{"formula": "1L MoSSe (S-Mo-Se, S side down) on 1L MoSe2 in the AbA BcB configuration", "case": "registry given bottom first, anions in caps, strained to a shared lattice constant a", "xc": "r2SCAN+rVV10", "remark": "not checked against measurements", "vertical distance between the nearest atomic planes of adjacent layers [angstrom]": 3.142, "potential step (top vacuum minus bottom vacuum) [mV]": 579.6, "interlayer shear mode frequency in the rigid-layer approximation [cm⁻¹]": 18.6, "interlayer breathing mode frequency in the rigid-layer approximation [cm⁻¹]": 30.6, "interlayer charge transfer (electrons moved from the lower to the upper layer) [×10¹² cm⁻²]": 4.88}
{"formula": "antiparallel bilayer of GaSe-type AlTe on InSe in AbbA BaaB stacking", "case": "registry given bottom first, anions in caps, strained to a shared lattice constant a", "xc": "optB86b-vdW", "remark": "not checked against measurements; sensitive to the choice of valence shells", "vertical distance between the nearest atomic planes of adjacent layers [angstrom]": 3.277}